Simulation summary

In₄TaNb₃O₁₆ in C2 by HSE06 (remark: doubtful: it includes the strain energy of another functional's geometry) => energy of mixing from InTaO4 and InNbO4 in the C2 structure -0.141 meV/atom